Computed values

shorted metal-ferroelectric-metal structure of Pca2_1 Hf₀.₅Zr₀.₅O₂(001) with Ti-terminated TiN(111) as top and bottom electrodes, 4 cation planes thick, ordered alloy, rock-salt TiN strained to fit the film, abrupt single-domain model, polarization counted from cubic fluorite, polarity named as it started, at the interface that the polarization points away from; r2SCAN+rVV10 (remark: not checked against measurements; the film didn't stay uniform, so its phase and any polarization are only the starting ones; the film reconstructed here); Hf(film)–Ti(electrode) contacts per unit interface area: 12.6 per nm²; smallest interatomic separation between film-side Hf and electrode-side Ti: 2.88 angstrom; mean contact distance between the film's hafnium and the electrode's titanium atoms: 3.37 angstrom